Calculated properties

compound; symmetry; theory; cell volume per atom [Å³ per atom]
lead aluminum sulfide PbAl2S4; Cccm, orthorhombic; r2SCAN; 23.4